First-principles data

crystal	space group	case	method	remark	formation energy [eV]
ZrMn2B2	I4/mmm	neutral B interstitial, 25-atom cell, from the pure elements	PET-OMat-S (machine-learned potential)	-	1.50
Hf3PdNiAuAl3	P3, #143	neutral gold-on-aluminum antisite, vs. pure elements, 27 atoms/cell	PET-OMat-S (machine-learned potential)	-	0.35
Si5C3	P3m1, #156	neutral missing silicon atom (site 3 of 5), 32-atom simulation cell, Si-rich chemical potentials	hybrid DFT (HSE06)	doubtful: it includes the strain energy of another functional's geometry	-2.07
RuRhAl2	Fm-3m, #225	neutral aluminum-on-rhodium antisite, vs. pure elements, 32 atoms/cell	DFT (r2SCAN)	doubtful	1.49
Y2Sc4InN7	Imm2	neutral N vacancy (site 4 of 7), 28-atom cell, from the pure elements	DFT (LDA)	doubtful: it includes the strain energy of another functional's geometry	4.10
Ta3CrAl2C2	P3m1, #156	neutral missing chromium atom, vs. pure elements, 32 atoms/cell	BEEF-vdW	doubtful: it includes the strain energy of another functional's geometry	1.94
RuSeTe	P213, #198	neutral ruthenium-on-tellurium antisite, vs. pure elements, 24 atoms/cell	r²SCAN+rVV10	-	3.41
HfPdSn	P63mc, #186	neutral interstitial hydrogen, vs. pure elements, 36 atoms/cell	r²SCAN+SOC	doubtful: it includes the strain energy of another functional's geometry	0.81
NpS	Pm-3m	neutral Np vacancy, 32-atom cell, Np-rich	SevenNet-l3i5 (machine-learned potential)	-	-0.67
Sc2Ir5B2Si	P4/mbm	neutral Sc-on-Ir antisite (4-fold site), 40-atom cell, from the pure elements	optB88-vdW	doubtful: it includes the strain energy of another functional's geometry	1.46
TiCrCo2	P4/mmm, #123	neutral cobalt-on-titanium antisite, vs. pure elements, 32 atoms/cell	r²SCAN+rVV10	doubtful	1.41
MgIrRhAl	F-43m	neutral Al-on-Ir antisite, 32-atom cell, from the pure elements	AM05	doubtful: it includes the strain energy of another functional's geometry	0.69
Ba2In2O5	C2/c, #15	neutral missing barium atom (site 2 of 2), vs. pure elements, 36 atoms/cell	DFT (PBEsol)	-	8.49
VMoMn4	F-43m	neutral V vacancy, 24-atom cell, from the pure elements	DFT (LDA)	doubtful: it includes the strain energy of another functional's geometry	3.74
Zr6FeGa2	P-62m, #189	neutral missing gallium atom, vs. pure elements, 27 atoms/cell	DFT (r2SCAN)	-	3.22
InGa6As5Sb2	Imm2	neutral As vacancy (site 5 of 5), 28-atom cell, from the pure elements	BEEF-vdW	-	2.56
Ti2WCo9	R3m	neutral Ti-on-Co antisite (site 1 of 3), 36-atom cell, from the pure elements	DFT (PBEsol)	-	0.34
In5Ga2Te5Se2	P1, #1	neutral missing selenium atom (next to 6 In), vs. pure elements, 42 atoms/cell	DFT (PBEsol)	doubtful	1.50
MgPt4PdSb	P4/mmm	neutral Pd-on-Sb antisite, 28-atom cell, from the pure elements	PET-OMAD-S (machine-learned potential)	-	2.20
CsCaSbCl6	P312, #149	neutral interstitial oxygen, vs. pure elements, 27 atoms/cell	DFT (r2SCAN)	-	0.62
Y3AlO6	R-3, #148	neutral missing oxygen atom (next to 1 Al), vs. pure elements, 40 atoms/cell	DFT (r2SCAN)	-	7.20
MnCoNi6	C2/m, #12	neutral missing nickel atom (next to 1 Co, 3 Mn and 8 Ni), vs. pure elements, 32 atoms/cell	DFT (PBEsol)	-	1.82
TaVRh6	P4/mmm, #123	neutral interstitial hydrogen, vs. pure elements, 32 atoms/cell	rMS-RPBEl	doubtful: it includes the strain energy of another functional's geometry	0.45
Ba2Lu2O5	Ima2	neutral Li interstitial, 36-atom cell, from the pure elements	MACE-MPA-0+D3(BJ) (machine-learned potential)	-	-0.51